Calculated properties

Task: estimate the BLYP result for MgCN₂ (R3̄m, No. 166).
Answer: electron effective mass m* 0.92 m₀

Task: estimate the vdW-DF2 result for Tl₂CdCl₄ (I4/mmm, No. 139).
Answer: electron effective mass m* 0.46 m₀

Q: What does optB86b-vdW give for zinc-blende Si₀.₅Ge₀.₅ (F4̄3m, No. 216) (at 0.5 GPa)?
A: The electron effective mass m* is 0.27 m₀.

Q: What does DFT-PBEsol give for zinc-blende BP?
A: The electron effective mass m* is 0.31 m₀.
In the lab, BP (F-43m) shows an electron mass of 0.67 m_e (zincblende, 300 K).